Simulation summary

| Crystal | Symmetry | Case | Method | Remark | Result |
|---|---|---|---|---|---|
| diamond(100)(2×1) + 15.8 F/nm², adsorbed on the bare symmetric-dimer surface | - | 1.01 nm² cell | HSE06//r2SCAN+rVV10 | r2SCAN+rVV10 missed its lab check on level shifts; r2SCAN+rVV10's magnetism here may be an artefact | vacuum-level shift ΔE_vac from the unmodified surface, with the slab-interior potential as reference 1.71 eV |
| W | Im-3m | in tension along [210], other stresses relaxed | r2SCAN | - | transverse strain along [001] at 15% tensile strain -3.4 % |
| the gas-phase dissociation tBuBr⁺ (in loosely held pieces) → CH3CBr(CH2)CH3 + H⁺ | - | parent molecule: tert-butyl bromide | ωB97M-V//ωB97X-D3(BJ) | not checked against measurements | reaction energy for dissociation at 0 K 8.32 eV |
| a-Al₂O₃ slab with 7.2 surface OH per nm² | - | MoCl5 adsorbed, 1.11 nm² cell | transition-state theory on r2SCAN+rVV10 | not checked against measurements; includes a rearrangement of the surface; one patch of a glass that a learned potential made; the reference surface relaxed to a lower form; the slab has a lower form | Arrhenius E_a for molecular desorption at 250 °C 1.88 eV; log10 of the pre-exponential factor for molecular desorption in s⁻¹ at 250 °C 17.7; common logarithm of k_des in s⁻¹ for the molecularly adsorbed species leaving intact at 150 °C -4.7; common logarithm of k_des in s⁻¹ for the molecularly adsorbed species leaving intact at 250 °C -0.4; common logarithm of k_des in s⁻¹ for the molecularly adsorbed species leaving intact at 350 °C 2.5; common logarithm of k_des in s⁻¹ for the molecularly adsorbed species leaving intact at 450 °C 4.6 |
| third transition state in the aqueous cleavage of the B-O bond of B(OH)2-OSi(OH)3 (a cluster model of borosilicate glass) by HF | - | 3 further explicit waters, etchant at 1 mol/L, associative path; at this point: B-O breaks | ωB97M-V/SMD//B3LYP-D4 | - | WBI of the B–O bond to the leaving group 0.31; IAO partial charge of the central B 0.99 e; leaving O atom charge (IAO) -0.83 e |
| gaseous Y(SH)3 | - | name: tris(sulfanyl)yttrium | binary-encounter-Bethe (BEB) theory on Hartree-Fock orbitals with an ωB97M-V threshold | not checked against measurements; Hartree-Fock's electronic state may differ from DFT's | σ_ion (total, electron impact, 10 eV) 0.0314 Å²; σ_ion (total, electron impact, 12 eV) 1.31 Å²; σ_ion (total, electron impact, 15 eV) 4.03 Å²; σ_ion (total, electron impact, 20 eV) 8.24 Å²; σ_ion (total, electron impact, 30 eV) 12.9 Å²; σ_ion (total, electron impact, 50 eV) 16.0 Å² |
| amorphous InGaZnO_x (In/Ga/Zn molar ratio 1/3/2) | - | nearest metal to an H on metal at an O vacancy holding one H (charge +1) | HSE06 ΔSCF on r2SCAN geometries | not checked against measurements; a learned potential made the glass | 1σ scatter in ΔE_B(Ga 2p) over 14 sites where the atom is Ga 0.29 eV |
| amorphous Ga-Zn oxide (Ga:Zn = 5:1) | - | 14 O atoms (those within 4 Å of the defect) at an O vacancy (charge +2; the missing O was bonded to 4 Ga; nearest metals Ga at 1.9 Å, Ga at 2.1 Å, Ga at 2.2 Å, Ga at 2.4 Å and Ga at 3.6 Å) | r2SCAN | not checked against measurements; a learned potential made the glass; without the cell's charged background, about 0.2 eV higher per unit of positive charge | initial-state contribution to the mean oxygen 1s binding-energy shift from the same atoms in the absence of the defect 0.32 eV |
| symmetric Σ59 [112̄] (71̄3) tilt grain boundary of fcc-Au | - | - | r2SCAN | a lower structure may exist | shortest Au-Au distance 2.69 Å |
| PF2O adsorbed on Ru(0001) | - | - | rev-vdW-DF2 | - | Bader charge on the adsorbate (net) -0.50 e; adsorption-induced work function shift Δφ for a surface area of 1.02 nm² per adsorbate 0.25 eV; highest harmonic vibrational frequency of the adsorbate 881 1/cm |
| CH2CCHC adsorbed on Ni/Si-terminated NiSi(111) | - | - | rev-vdW-DF2 | - | Bader charge on the adsorbate (net) -2.73 e; adsorption-induced work function shift Δφ for a surface area of 1.16 nm² per adsorbate -0.41 eV; highest harmonic vibrational frequency of the adsorbate 3105 1/cm |
| gas-phase dissociation Hf(SH)4⁻ → Hf(SH)3⁻ (rearranged) + SH | - | - | ωB97M-V//ωB97X-D3(BJ) | not checked against measurements | reaction energy for dissociation at 0 K 1.83 eV |
| polar orthorhombic (Pca21) ZrO2 with Al on 6.25% of the cation sites and compensating vacancies on 1.56% of the O sites | - | stress-free, one quasi-random Zr30Al2O63 cell, lowest unconstrained path found for polarization reversal in 32 formula units | r2SCAN+rVV10 | - | average volume per cation in the transition-state structure 33.74 Å^3; calculated band-gap energy (at the transition state) 4.0 eV |
| gaseous Sb(OMe)3 | - | name: trimethoxoantimony | ωB97X-D3(BJ) | - | shortest centre–ligand Sb–O bond distance 1.930 Å; longest Sb–O distance from the central atom to a ligand 1.955 Å; smallest oxygen–antimony–oxygen angle 93 °; largest ∠O–Sb–O 102 ° |
| interstitial Cl in amorphous In-Ga oxide (In:Ga = 1:1) | - | at a site where it rests at charge -1 as a chloride ion, with Cl bonded to In at 2.59 Å, In at 2.85 Å, In at 2.97 Å, Fermi level at the conduction band minimum, against ½Cl2 | HISS | a learned potential made the glass; not checked against measurements; one site in one model | energy required to form the defect in charge state -1 -1.37 eV |
| pair of neutral Cu and Bi atoms in vacuum | - | lowest electronic state found | scalar-relativistic r2SCAN | - | relative energy E_rel of the second-lowest vs. the lowest electronic configuration found at 0.35 Å 0.70 eV; relative energy E_rel of the second-lowest vs. the lowest electronic configuration found at 0.4 Å 0.24 eV; relative energy E_rel of the second-lowest vs. the lowest electronic configuration found at 1 Å 0.73 eV; relative energy E_rel of the second-lowest vs. the lowest electronic configuration found at 1.1 Å 0.18 eV; relative energy E_rel of the second-lowest vs. the lowest electronic configuration found at 1.2 Å 0.68 eV; relative energy E_rel of the second-lowest vs. the lowest electronic configuration found at 1.3 Å 0.06 eV |